Simulation summary

Task: estimate the r2SCAN result for an In atom (bonded to 6 O; 3.52 Å from the defect) at an O vacancy holding two H (charge 0; as two H on metals; the missing O was bonded to 2 In, 1 Ga and 1 Zn; nearest metals In at 2.1 Å, Zn at 2.2 Å, Ga at 2.3 Å, In at 2.6 Å and Zn at 3.0 Å) in amorphous InGaZnO$_{4}$ (remark: such values missed their lab check, which had only other elements; a learned potential made the glass).
Answer: quadrupole coupling C_Q of ¹¹⁵In -233 MHz and field-gradient asymmetry η 0.43

Q: What does B2GP-PLYP-D3(BJ)//ωB97X-D3(BJ) give for the gas-phase ion-pair formation e⁻ + ZnMe(SMe) → Zn(SMe)⁺ + CH3⁻ + e⁻ (remark: not checked against measurements)?
A: The thermochemical threshold energy at 0 K is 10.82 eV.

Q: What does harmonic transition-state theory on r2SCAN+rVV10//rev-vdW-DF2 give for the reaction Ti(N(CH3)2)3(Cp)* + H* → Ti(N(CH3)2)3* + CpH* on Al-terminated Al3Ti(110) (remark: the same calculation in rev-vdW-DF2 missed its lab check on barriers; may include the slab's own magnetism; only an estimate, as no saddle converged)?
A: The log10 of the forward rate constant in s⁻¹ (200 °C, per site at unit coverages) is -4.4, the log10 of the forward rate constant in s⁻¹ (300 °C, per site at unit coverages) is -1.4, the log10 of the forward rate constant in s⁻¹ (400 °C, per site at unit coverages) is 0.7 and the log10 of the backward rate constant in s⁻¹ (300 °C, per site at unit coverages) is -7.6.

Q: What does HSE06 ΔSCF on r2SCAN+rVV10 geometries give for a C atom (in C6H18HfN3; bonded to 3 H and N; one of 6 alike) of the adsorbed product of the step Hf(NMe2)4 → Hf(NMe2)3* + NMe2* on bare TiO$_{2}$ rutile (110) surface (0.87 nm⁻² coverage) (remark: its lab check passed, but had no case like this; the product may have lower forms)?
A: The core-level C 1s binding energy (from the vacuum level of the adsorbate-free surface, calibrated to one measured line) is 290.92 eV.